Calculated properties

With r2SCAN+rVV10, we obtain for an unsupported ultrathin film of alpha-phase Al2O3 (corundum, R-3c) consisting of 12 cation layers parallel to (10-10) (indices for (a, b, c) = (4.8, 4.8, 13.0) Å, 2 H2O(ads) per 62 Å² on each side) (remark: not checked against measurements) a surface stress along the cell's 4.75 Å edge (positive if tensile) of -0.14 N/m, a surface stress perpendicular to the cell's 4.75 Å edge (positive if tensile) of 0.80 N/m and a magnitude of the shear surface stress along the cell's 4.75 Å edge of 0.00 N/m. Calculations on H at an interstitial site in low-density amorphous InGaZnO4, ρ = 4.75 g cm⁻³ with HISS (remark: a learned potential made the glass; not checked against measurements; in r2SCAN it would probably ionise first at some sites) yield a standard deviation over sites of the lowest single-hop barrier (charge -1, H moves among the metals) of 0.38 eV. Calculations on the Al(NCO) + H channel of gas-phase AlH(NCO) dissociation with r2SCAN-D4//ωB97X-D3(BJ) (remark: not checked against measurements) yield a bond dissociation energy at 0 K of 1.82 eV. Calculations on carbon on the sulfur site (C(S)) in 3R-MoS2 (No. 160) (at the 3a Wyckoff position with 3 Mo nearest neighbours, average distance 2.40 Å) with G0W0 from r2SCAN + r2SCAN+rVV10 relaxation energies (remark: not converged with the cell's size; not checked against measurements) yield a transition level above valence band (0/-1) of 0.73 eV. With scalar-relativistic LDA, we obtain for the Fe–Tc pair (neutral atoms, isolated) (pair energy minus the sum of the isolated-atom energies, lowest state found) (remark: not checked against measurements) an interaction energy (1.2 Å apart) of 28.23 eV, an interaction energy (1.3 Å apart) of 13.32 eV, an interaction energy (1.4 Å apart) of 4.653 eV, an interaction energy (1.5 Å apart) of -0.113 eV, an interaction energy (1.6 Å apart) of -2.559 eV and an interaction energy (1.8 Å apart) of -4.213 eV. With ωB97X-D3(BJ), we obtain for gaseous AsMe2⁻ (singlet, anion of: dimethylarsenic) a As-C distance (center to ligand) of 2.003 Å and a C-As-C angle of 93 degrees. With a collision-limit estimate on ωB97M-V//PBE0-D3(BJ), we obtain for the gas-phase reaction Ga(dmamp) → Ga + dmamp (dmamp: 1-dimethylamino-2-methyl-2-propoxo) (remark: not checked against measurements) a log10 of an upper bound on the high-pressure rate constant in s⁻¹ (200 °C) of -29.7, a log10 of an upper bound on the high-pressure rate constant in s⁻¹ (300 °C) of -21.5 and a log10 of an upper bound on the high-pressure rate constant in s⁻¹ (400 °C) of -15.7. Calculations on the Mo surface vacancy on bcc Mo(110) (ideal bulk termination) with r2SCAN meta-GGA (remark: not checked against measurements) yield a Vineyard attempt frequency (along [001]) of 130 THz and a magnitude of the saddle's imaginary frequency (along [001]) of 2.2 THz. With HSE06 hybrid DFT, we obtain for a Si atom (bonded to 4 C at 1.70 to 1.89 Å; bonded to the added C; 5.0 Å into the 4H-SiC from the interface) at interstitial C (charge -2; 6.5 Å into the 4H-SiC from the interface) in a stack of SiO2 on 4H-SiC(11-20) (remark: one small model of the interface) an intrinsic-atomic-orbital (IAO) charge of Si (ground state) of 1.03 e. With RPBE at r2SCAN's lattice, we obtain for the hydrogen-oxygen pair (H(i)–O(i)) in zinc-blende SiGe (an ordered alloy, charge +1, C1 symmetry) (remark: further local modes may be missing) a bond length O-H (at the defect, 64-site cell, one k-point) of 0.989 Å. Calculations on polar orthorhombic (Pca21) Hf0.5Zr0.5O2 with Ce on 6.25% of the cation sites ((001) film at -3% biaxial strain, one quasi-random Hf15Zr15Ce2O64 cell, uniform polarization reversal with the polar and spacer layers swapping roles) with HSE06 on r2SCAN+rVV10 geometries (remark: not checked against measurements) yield a switching barrier of 47.0 meV per formula unit. Calculations on the etch step *OH + *OH → *O + H2O(g) (H2O forming from OH and a neighbouring OH; once the site has reacted with 2 HBr) on bare (-111) surface of monoclinic ZrO2 (1.33 nm² supercell) with r2SCAN+rVV10 (remark: not checked against measurements; other bonds change too; the initial surface may have a lower form) yield a reaction energy (to the separated products, at the best site found) of 1.37 eV.